LAK on r2SCAN geometries run on amorphous 1:4:1 indium-gallium-zinc oxide, Ga atom (bonded to 4 O at 1.82 to 1.93 Å), defect-free, melt-quenched sample 7 (remark: such values missed their lab check; a learned potential made the glass) finished: C_Q(⁷¹Ga) = 22.5 MHz
r2SCAN with semicore states run on a-In-Ga-O (cation ratio In:Ga = 1:2), Ga atom (bonded to 4 O at 1.82 to 1.87 Å), defect-free, melt-quenched sample 7 (remark: such values missed their lab check; a learned potential made the glass) finished: C_Q(⁷¹Ga) = 19.3 MHz
r2SCAN with semicore states run on a-Ga-Zn-O (cation ratio Ga:Zn = 1:1), Ga atom (bonded to 5 O at 1.85 to 1.99 Å), defect-free, melt-quenched sample 3 (remark: such values missed their lab check; a learned potential made the glass) finished: C_Q(⁷¹Ga) = -8.5 MHz
LAK on r2SCAN geometries run on a-In-Ga-O (cation ratio In:Ga = 1:5), Ga atom (bonded to 5 O; 3.46 Å from the defect) at an O vacancy holding one H (charge -1; as H on metal; the missing O was bonded to 1 In and 2 Ga; nearest metals Ga at 1.6 Å, Ga at 2.0 Å, In at 2.2 Å, Ga at 3.3 Å and Ga at 3.3 Å) (remark: such values missed their lab check; a learned potential made the glass; metals trap two of the electrons, and in HSE06 such forms are almost never as stable as charge +1) finished: C_Q(⁷¹Ga) = -12.8 MHz
LAK on r2SCAN geometries run on amorphous Ga-Zn oxide (Ga:Zn = 2:1), Ga atom (bonded to 4 O at 1.82 to 1.86 Å) (the 4th highest in coupling of 4 such), defect-free, quenched sample 8 (remark: such values missed their lab check; a learned potential made the glass) finished: C_Q(⁷¹Ga) = -14.7 MHz
r2SCAN with semicore states run on amorphous In-Ga-Zn oxide (In:Ga:Zn = 2:3:1), Ga atom (bonded to 4 O at 1.84 to 1.92 Å), defect-free, quenched sample 5 (remark: such values missed their lab check; a learned potential made the glass) finished: C_Q(⁷¹Ga) = -12.6 MHz
LAK on r2SCAN geometries run on amorphous-phase Ga₂O₃, Ga atom (bonded to 4 O; 3.39 Å from the defect) at interstitial H (charge +1; as a hydroxyl; nearest metals Ga at 2.4 Å, Ga at 2.7 Å, Ga at 3.1 Å, Ga at 3.3 Å and Ga at 3.3 Å) (remark: such values missed their lab check; a learned potential made the glass) finished: C_Q(⁷¹Ga) = 18.0 MHz
LAK on r2SCAN geometries run on amorphous Ga-Zn oxide (Ga:Zn = 5:1), Ga atom (bonded to 5 O; to 4 O without the defect; 3.07 Å from the defect) at interstitial H (charge +1; as a hydroxyl; nearest metals Ga at 2.3 Å, Ga at 2.4 Å, Ga at 2.7 Å, Ga at 2.9 Å and Ga at 3.0 Å) (remark: such values missed their lab check; a learned potential made the glass) finished: C_Q(⁷¹Ga) = -25.3 MHz
r2SCAN with semicore states run on amorphous 2:1:1 indium-gallium-zinc oxide, Ga atom (bonded to 4 O at 1.81 to 1.91 Å), defect-free, melt-quenched sample 8 (remark: such values missed their lab check; a learned potential made the glass) finished: C_Q(⁷¹Ga) = -19.4 MHz
r2SCAN with semicore states run on amorphous 1:3:2 indium-gallium-zinc oxide, Ga atom (bonded to 5 O at 1.85 to 2.33 Å), defect-free, melt-quenched sample 8 (remark: such values missed their lab check; a learned potential made the glass) finished: C_Q(⁷¹Ga) = 11.1 MHz
r²SCAN run on a-Ga-Zn-O (cation ratio Ga:Zn = 1:5), Ga atom (bonded to 4 O; 2.94 Å from the defect) at an O vacancy (charge +2; the missing O was bonded to 4 Zn; nearest metals Zn at 1.9 Å, Zn at 2.0 Å, Zn at 2.3 Å, Zn at 2.4 Å and Ga at 2.9 Å) (remark: such values missed their lab check; a learned potential made the glass) finished: C_Q(⁷¹Ga) = 17.6 MHz, electric-field-gradient (EFG) asymmetry η = 0.57